{"compound": "Sr2Pd2Si", "space_group": "C2/c, monoclinic", "method": "r2SCAN meta-GGA", "real part of the dielectric function at 633 nm": -3.8, "imaginary dielectric function ε2(633 nm)": 14}